1. IrRhCoS4 (#74): HSE06 calculated bandgap energy 1.05 eV
2. MoHfLi2O6 (#146): r2SCANh calculated bandgap energy 3.78 eV
3. Fe6GeTe6S2 (#21): r2SCAN calculated bandgap energy 0.00 eV
4. Tl2Si2O5 (P63/mmc): G0W0 with spin-orbit coupling calculated bandgap energy 5.40 eV